Simulation summary

rhombohedral LaTaN₂ (R-3m) was studied in DFT-r2SCAN, where its La 5d PDOS per atom integrated over occupied states equals 1.8, its band center ε_5d − E_F of occupied La states equals -3.06 eV, its La 4f PDOS per atom integrated over occupied states equals 0.3, its band center ε_4f − E_F of occupied La states equals -2.45 eV, its Ta 5d PDOS per atom integrated over occupied states equals 2.9 and its band center ε_5d − E_F of occupied Ta states equals -4.59 eV.
LiTl3F6 (Fm-3m) was studied in DFT-r2SCAN, where its d_NN(Li–F) equals 2.07 Å and its d_NN(Tl–F) equals 2.17 Å.
tetragonal Sr₂Ag₂TeSeF₂ (P4mm) was studied in DFT-r2SCAN, where its electron density-of-states effective mass equals 0.30 m_0, its effective density of states for electrons at T = 300 K equals 4.1e+18 cm^-3, its energy offset of the second conduction band from the first equals 1.81 eV, its hole effective mass equals 0.74 m_0, its density-of-states mass m_d* for holes equals 4.3 m_0 and its N_v at 300 K equals 2.2e+20 cm^-3.
Within DFT-r2SCAN, La2AgAl3 (Fmmm) is found to have an interband part of Im ε(ω) at a photon energy of 3 eV of 8.4 and an interband part of Im ε(ω) at a photon energy of 5 eV of 8.5.